Simulation summary

Compound	Symmetry	Case	Method	Remark	Result
tetragonal Ag2BInS4	I-4	-	r²SCAN	signs depend on the cell's orientation	r51^el 3.05 pm/V; r41^el -1.36 pm/V; r13^el 2.96 pm/V; r63^el -1.32 pm/V
orthorhombic AsS3Y	Ama2	at 300 kelvin	r2SCAN+rVV10	-	single-grain lattice thermal conductivity κl (a axis, 100 nm grain) 1.1 W/m·K; κL along b in a single 100 nm grain 1.1 W/m·K; lattice thermal conductivity along the c axis within a single 100 nm grain 0.82 W/m·K